First-principles data

Q: What does hybrid DFT (HSE06) give for LaScTa₂O₈ in P2?
A: The average nearest-neighbor distance around La (CN = 8) is 2.524 angstrom and the average nearest-neighbor distance around Sc (CN = 8) is 2.413 angstrom.

Q: What does DFT (r2SCAN) give for LaTaO₄ in C2/c?
A: The average nearest-neighbor distance around La (CN = 8) is 2.509 angstrom.

Q: What does hybrid DFT (HSE06) give for LaYTaNbO8 in C2?
A: The average nearest-neighbor distance around La (CN = 8) is 2.472 angstrom and the average nearest-neighbor distance around Y (CN = 8) is 2.394 angstrom.

Task: estimate the DFT (r2SCAN) result for La₂W₃O₁₂ in C2/c.
Answer: average nearest-neighbor distance around La (CN = 8) 2.513 angstrom